Calculations on Tl2Mn3Se4 in Fmmm with DFT-LDA (remark: not the ground state; doubtful: it includes the strain energy of another functional's geometry) yield a formation energy per atom of -0.14 eV per atom.

With MACE-MPA-0 (machine-learned potential), we obtain for NbHf$_2$CrN$_4$ in C2/m a formation energy per atom of -1.23 eV per atom.

With r2SCAN meta-GGA, we obtain for WOF4 in C2/c (remark: doubtful: it includes the strain energy of another functional's geometry) a formation energy per atom of -2.76 eV per atom. Measurements on WOF4 (C2/m) find a formation enthalpy of -1394.4 kJ/mol (298.15 K).

Calculations on PdYP in P$\bar{6}$m2 with r2SCAN meta-GGA yield a formation energy per atom of -1.39 eV per atom.

With HSE06 hybrid DFT, we obtain for AgNa$_2$AsS$_4$ in I$\bar{4}$ a formation energy per atom of -0.61 eV per atom.

Calculations on Ga$_4$MgCa in P6/mmm with DFT-LDA (remark: doubtful: it includes the strain energy of another functional's geometry) yield a formation energy per atom of -0.35 eV per atom.

With HSE06 hybrid DFT, we obtain for ZnBe$_2$Mg$_2$Te$_5$ in R3m (remark: doubtful: it includes the strain energy of another functional's geometry) a formation energy per atom of -0.36 eV per atom.

Calculations on CuTiSiP in P4/nmm with r2SCAN meta-GGA yield a formation energy per atom of -0.61 eV per atom.

Calculations on Sc2H2IBr3 in P3m1 with DFT-LDA yield a formation energy per atom of -1.84 eV per atom.

Calculations on Cd$_3$FeLu$_4$ in P4/mmm with r2SCAN+rVV10 yield a formation energy per atom of -0.20 eV per atom.

With r2SCAN meta-GGA, we obtain for CaNi2Sb2 in C2/m a formation energy per atom of -0.54 eV per atom.

With DFT-LDA, we obtain for Cr$_7$V in I4/mmm (remark: doubtful: it includes the strain energy of another functional's geometry) a formation energy per atom of -0.02 eV per atom.

Calculations on Au$_4$TaMg$_3$ in P4/mmm with DFT-LDA yield a formation energy per atom of -0.46 eV per atom.

Calculations on Mn$_3$KO$_6$ in C2/m with DFT (PBEsol) yield a formation energy per atom of -1.87 eV per atom.

Calculations on PbSnZr$_6$ in Pm$\bar{3}$ with DFT (PBEsol) yield a formation energy per atom of -0.34 eV per atom.

Calculations on K4AuI2Cl in P-1 with HSE06 hybrid DFT yield a formation energy per atom of -1.38 eV per atom.

Calculations on AgAu$_2$Sb in P4/mmm with DFT (PBEsol) yield a formation energy per atom of 0.11 eV per atom.

Calculations on ScYO$_4$ in Cm with HSE06 hybrid DFT yield a formation energy per atom of -3.08 eV per atom.

With rMS-RPBEl, we obtain for GeOTe in P2$_1$/m (remark: doubtful: it includes the strain energy of another functional's geometry) a formation energy per atom of -0.49 eV per atom.

Calculations on GaMgSbS in R3m with DFT (PBEsol) yield a formation energy per atom of -0.67 eV per atom.

Calculations on FeSc$_4$SeS$_2$ in P2/m with SevenNet-l3i5 (machine-learned potential) yield a formation energy per atom of -1.29 eV per atom.

Calculations on HfSnTe₄ in C2/m, monoclinic with rev-vdW-DF2 yield a formation energy per atom of -0.43 eV per atom.

Calculations on SrCuBi in P4/nmm with SevenNet-0 (machine-learned potential) yield a formation energy per atom of -0.47 eV per atom.

With MACE-MPA-0 (machine-learned potential), we obtain for ZnIr$_2$Zr$_2$ in P4/mbm a formation energy per atom of -0.61 eV per atom.